DFT results

r²SCAN gives Fe3CoPdMn in P3m1 (at 5 GPa) a magnetic moment per atom of 2.4 Bohr magnetons per atom.
r²SCAN gives NiVO₄ in C2/m (+3% uniaxial strain parallel to [010]) a magnetic moment per atom of 0.2 Bohr magnetons per atom.
r²SCAN gives Fe₂PdAl₂B₂ in Cmmm (under biaxial strain of -2.4% in the (001) plane) a magnetic moment per atom of 0.4 Bohr magnetons per atom.
HSE06 predicts that CrFBr₂ in Immm (lattice parameters set to CrFCl₂ values) has a magnetic moment per atom of 0.8 Bohr magnetons per atom.
PBEsol gives NiIn₂AlO₆ in R3 a magnetic moment per atom of 0.1 Bohr magnetons per atom.
r²SCAN gives CrV₂NbN₄ in R3m a magnetic moment per atom of 0.7 Bohr magnetons per atom.
r2SCAN+D3(BJ) predicts that V₂Sn₃S₆Se₄ in P3m1 (+2% uniaxial strain parallel to [11-20]) has a magnetic moment per atom of 0.1 Bohr magnetons per atom.
r2SCAN-L predicts that Gd2B3C2 in Cmmm (+0.75% uniaxial strain along [001]) has a magnetic moment per atom of 2.0 Bohr magnetons per atom.
MS1 predicts that PtNi3O6 in R3 (remark: not the ground state) has a magnetic moment per atom of 0.4 Bohr magnetons per atom.
mBJ predicts that NaSr₂Fe₂N₃ in C2/c (-4.5% uniaxial strain parallel to [100]) has a magnetic moment per atom of 0.0 Bohr magnetons per atom.
r²SCAN predicts that Fe₅Pt₃ in I-4m2 has a magnetic moment per atom of 2.0 Bohr magnetons per atom.
LDA gives Y₂FeC in Immm (under biaxial strain of +1% in the (001) plane) a magnetic moment per atom of 0.1 Bohr magnetons per atom.